Crystal  Space group  System  Theory  Elastic strain energy [meV per atom]  Mean in-plane stress σ∥ (positive = tensile) [GPa]
CoNi2Si6  P-3m1  +1% biaxial strain in the (0001) plane, other dimensions held  GFN1-xTB (tight binding)  2.555  2.522